Computed values

formula; symmetry; functional; result
TaNb3Ru2; Amm2, No. 38; r²SCAN; average bond length from Nb to its 14 closest atoms 2.967 angstrom
Ta3NbPt; Cm, No. 8; r²SCAN; "average bond length from Nb to its 14 closest atoms 3.012 angstrom; average bond length from Ta to its 14 closest atoms 3.005 angstrom"